r2SCAN+U gives monoclinic GeVO2 (space group C2/m, no. 12) a plasma frequency of 5.50 eV, a √⟨v_F²⟩ of 10.5 ×10⁵ m/s, a ρλ of 17.6 ×10⁻¹⁶ Ω m², a plasma frequency along the direction where it is lowest of 1.10 eV, a largest principal plasma frequency of 6.86 eV and a product of bulk resistivity and mean free path (ρ_0λ) along the optimal axis of 11.7 ×10⁻¹⁶ Ω m². r2SCAN+rVV10 shifted to the HSE06 gap predicts that C16H14N4OS (space group P-1) has a photon energy at which the direct absorption coefficient reaches 1 μm⁻¹ of 4.12 eV, a calculated absorption onset relative to the band gap of 0.26 eV, a photon energy at which the direct absorption coefficient reaches 10 μm⁻¹ of 4.46 eV, an absorption coefficient at 589 nm from direct transitions of 0.00 per μm and an ideal solar cell efficiency η (thickness L = 0.5 μm, direct absorption) of 0.0 %. hybrid DFT (HSE06) predicts that trigonal RbYZnCl6 (space group P-31c, no. 163) has a calculated band gap of 5.94 eV. DFT (r2SCAN) gives tetragonal ZrPd5Ga2 (space group I4/mmm, no. 139) a per-atom electron population of the occupied Ga(4p) states of 2.2 and a gallium 4p band centre (filled states only, Fermi level at zero) of -4.42 eV. r2SCAN+rVV10 gives monoclinic RbMgScTe3 (space group P2_1/m, no. 11) a shear modulus of 14.7 GPa, a modulus of elasticity in tension of 35.9 GPa, a ν of 0.22, a theoretical density of 4.32 g/cm³, a bulk modulus (K) of 19.9 GPa and an elastic anisotropy (universal index) of 0.94. DFT (r2SCAN) predicts that BaSnSi3O9 (space group P-6c2) has an electron mass m* in the basal (ab) plane of 0.58 m_e and a c-axis electron effective mass of 0.44 m_e. DFT (r2SCAN) gives CsPr(SeO4)2 (space group P-3) a density-of-states mass of conduction electrons of 0.61 m_e, a conduction band effective density of states N_c at 300 K of 1.2e+19 cm^-3, a ΔE to next CB of 1.09 eV, a m_h of 6.2 m_e, a hole density-of-states effective mass of 9.9 m_e and a valence band effective density of states N_v at 300 K of 7.8e+20 cm^-3. r2SCAN+rVV10 predicts that rhombohedral La8As3PTe4 (space group R-3m, no. 166) has a volume-normalized absorption cross section of a small nanosphere in water (400–700 nm) of 7.6 μm²/μm³ and a volume-normalized absorption cross section of a small nanosphere in water (700–1350 nm) of 17 μm²/μm³. r2SCAN+rVV10 gives SnSi2Te6 (space group C2/c) an E_form of -0.03 eV/atom. DFT (r2SCAN) gives monoclinic Y2Rh2Zn3 (space group C2/m, no. 12) a bare Drude plasma energy of 3.89 eV, a smallest principal Drude plasma energy ħω_p of 3.44 eV, a lowest volume plasmon energy E_p of 12.91 eV, a plasmonic quality factor −ε_1/ε_2 at 633 nm of 0.28, a solar absorptance of an opaque sample of 40 % and a visible transmittance T_vis at a film thickness of 10 nm of 30 %. DFT (r2SCAN) gives tetragonal La6ZnGa (space group I4/mmm, no. 139) a calculated band gap of 0.00 eV. r2SCAN+U gives SrFeSbO5 (space group C2/c) a mean Fe spin moment together with the spin it induces in its surroundings of 5 μ_B. DFT (r2SCAN) gives cubic Y4ZnAl12 (space group Im-3m, no. 229) a Bader partial charge averaged over Y sites of 1.38 e, a Bader partial charge averaged over Zn sites of -1.23 e and a Bader partial charge averaged over Al sites of -0.36 e. DFT (r2SCAN) gives LaMgSn (space group P63/mmc) an E_form of -0.67 eV/atom. r2SCAN+rVV10 shifted to the HSE06 gap predicts that C16H16ClNO2S (space group P-1) has a refractive index extrapolated to infinite wavelength of 1.82, a high-frequency dielectric constant ε_∞ of 3.30, a 589 nm refractive index of 1.88, a long-wavelength refractive-index anisotropy of 0.328, a birefringence value (Δn) at λ = 589 nm of 0.406 and an Abbe no. of 16. DFT (r2SCAN) predicts that CuMnNp2O8 (space group Cmmm) has an E_form of -2.49 eV/atom. r2SCAN+rVV10 predicts that tetragonal Ag2InAlTe4 (space group I-4, no. 82) has a shear modulus of 15.1 GPa, a modulus of elasticity in tension of 40.8 GPa, a ν of 0.36, a theoretical density of 5.66 g/cm³, a bulk modulus (K) of 47.0 GPa and an elastic anisotropy (universal index) of 0.85. r2SCAN+rVV10 predicts that Ca5Ag2Bi5 (space group C2/m) has a calculated band gap of 0.00 eV. r2SCAN+rVV10 gives monoclinic Sr11Cd6Sb12 (space group C2/m, no. 12) a ratio of bulk to shear moduli (K/G) of 1.46, a v_l of 3.68 km s⁻¹, a transverse wave speed c_T of 2.20 km s⁻¹, a mean sound speed of 2.44 km s⁻¹, a T_D of 228 K and a κ_ph,min of 0.44 W/(m·K). r2SCAN+rVV10 shifted to the HSE06 gap predicts that K3PmY2Te6 (space group C2/m) has a refractive index n for 589 nm light polarised normal to (001) of 2.57, an index of refraction for b-polarized light (589 nm) of 2.87 and a refractive index along the a axis at 589 nm of 2.87. r2SCAN+U predicts that monoclinic AgNiCo3O8 (space group C2/m, no. 12) has a largest magnetic moment from the spin density integrated over an atomic sphere of 1.04 μ_B. r2SCAN+rVV10 predicts that orthorhombic Ge4Te9 (space group Pca2_1, no. 29) has an effective mass of electrons of 0.80 m_e. DFT (r2SCAN) predicts that orthorhombic CoBiSb (space group Pmn2_1, no. 31) has a calculated band gap in the presence of spin-orbit coupling of 0.00 eV. r2SCAN shifted to the HSE06 gap gives monoclinic SrB2S4 (space group P2_1/c, no. 14) a n (λ = 589 nm, E at 49° to a) of 2.25, a refractive index n for 589 nm light polarised at 29° to the c axis of 2.29 and an index of refraction for b-polarized light (589 nm) of 2.32. DFT (r2SCAN) gives monoclinic Sc6As2PSe3 (space group C2/m, no. 12) an average atomic basin volume of scandium from Bader analysis of 11.2 Å^3, an average atomic basin volume of arsenic from Bader analysis of 29.5 Å^3, an average atomic basin volume of phosphorus from Bader analysis of 27.9 Å^3 and an average atomic basin volume of selenium from Bader analysis of 29.6 Å^3. DFT (r2SCAN) predicts that RbPuO4 (space group P21/c) has an E_form of -2.41 eV/atom. DFT (r2SCAN) predicts that monoclinic Rh4InSb3 (space group Pm, no. 6) has a spectral reflectance R(λ) at 450 nm of 47 %, a spectral reflectance R(λ) at 550 nm of 51 %, a spectral reflectance R(λ) at 633 nm of 54 % and a spectral reflectance R(λ) at 650 nm of 54 %. r2SCAN+rVV10 predicts that monoclinic K2MnCr2Te6 (space group C2/m, no. 12) has a per-atom electron population of the occupied K(3p) states of 6.0, a potassium 3p band centre (filled states only, Fermi level at zero) of -14.94 eV, a per-atom electron population of the occupied Mn(3d) states of 5.5, a manganese 3d band centre (filled states only, Fermi level at zero) of -3.80 eV, a per-atom electron population of the occupied Cr(3d) states of 4.8 and a chromium 3d band centre (filled states only, Fermi level at zero) of -2.38 eV. DFT (r2SCAN) predicts that Rb3CaCd2F9 (space group P-3m1) has an electron mass m* in the basal (ab) plane of 0.51 m_e and a c-axis electron effective mass of 0.59 m_e. DFT (r2SCAN) gives monoclinic Li3Y2NpSe6 (space group C2/m, no. 12) an E_form of -1.89 eV/atom. DFT (r2SCAN) predicts that Dy2Au2In (space group P4/mbm) has a volume-normalized absorption cross section of a small nanosphere in water (400–700 nm) of 20 μm²/μm³ and a volume-normalized absorption cross section of a small nanosphere in water (700–1350 nm) of 4.4 μm²/μm³. r2SCAN+rVV10 predicts that Fr3H2Cl (space group P-3m1) has a shortest Fr–H bond length of 3.23 Å and a shortest Fr–Cl bond length of 3.49 Å.